compound	symmetry	method	calculated minimum direct band gap [eV]
AuS	P21/c	r2SCAN+D3(BJ)	0.695